Ru thermal ALD on Ru(0001) with Ru(CO)₅ as the precursor and CH₃CH₂OH as the co-reactant, doses: 10 Pa for 2 s then 100 Pa for 10 s, with 5 s purges by a mean-field microkinetic model on rev-vdW-DF2 (worse than guessing on published processes) (remark: this model missed its lab check; the model has no sink for the precursor's carbon, so any that stays limits growth; unlimited, CVD-like growth from an endless supply of gas, with solid C favoured) => net growth per cycle (GPC) of Ru at 100 °C 3.2 atoms/nm², net growth per cycle (GPC) of Ru at 300 °C 1100 atoms/nm², net growth per cycle (GPC) of Ru at 400 °C 9000 atoms/nm²